Calculated properties

crystal  system  method  remark  closest silicon–sulfur distance, charge state +4 [angstrom]  closest silicon–sulfur distance, charge state +2 [angstrom]  closest silicon–sulfur distance, charge state -2 [angstrom]
cubic zinc sulfide  silicon interstitial (Si$_{\mathrm{i}}$)  DD-RSH-CAM  the guest may have taken a host atom's site; this charge state isn't settled  2.12  2.18  2.13